DFT results

formula & space group & case & method & remark & result \\
\hline
1T-VSe$_2$ & - & - & HSEsol & - & largest spin moment on one atom 1.400 μB \\
HgAuSc & P4/mmm, No. 123 & - & DFT-PBEsol & - & elastic constant C33 160.7 GPa; elastic constant C44 45.90 GPa; Poisson's ratio (Hill average) 0.361 \\
HfCu$_2$SSe$_2$ & C2/m, No. 12 & - & BEEF-vdW & doubtful & mean electron mass 0.35 m_e \\
TiAgTe$_2$ & Cm, No. 8 & - & MACE-MPA-0 (machine-learned potential) & - & elastic constant C44 14.23 GPa; highest zone-centre vibration of the computed cell 214.0 cm⁻¹; Poisson's ratio (Hill average) 0.360; longitudinal speed of sound in a polycrystal 3.248 km/s; transverse speed of sound in a polycrystal 1.520 km/s; elastic Debye temperature 170.6 K \\
Tl4C2Te5Se & C2 & - & DFT (LDA) & doubtful: it includes the strain energy of another functional's geometry & energy of formation 0.39 eV/atom \\
MoS$_3$ & Imma, No. 74 & - & DFT-PBEsol & - & density of states within about 0.2 eV of the Fermi level 0.678 states/eV per atom \\
AlPt$_2$ & Pnma, No. 62 & biaxially strained by +1.5% in the (100) plane, cell otherwise fixed & PET-OMat-S (machine-learned potential) & - & energy relative to the unstrained cell 9.174 meV/atom; mean in-plane stress, positive in tension 6.305 GPa \\
MgHgSeTe & Pmm2 & on the lattice of CdHgSeTe & PET-OMat-S (machine-learned potential) & - & lowest optical phonon at the zone centre (negative if imaginary) 29.35 cm⁻¹ \\